First-principles data

According to HSE06 hybrid DFT, Cd₈SeS₃Te₄ (No. 6) (remark: doubtful: it includes the strain energy of another functional's geometry) has an energy of mixing ΔE_mix (reference states: Cd₂SeTe and Cd₂STe, both in space group R3m) of 0.499 meV atom⁻¹.
According to PBEsol0, Cd4SeSTe2 (Pm) (remark: doubtful: it includes the strain energy of another functional's geometry) has an energy of mixing ΔE_mix (reference states: Cd₂SeTe and Cd₂STe, both in space group R3m) of 0.137 meV atom⁻¹.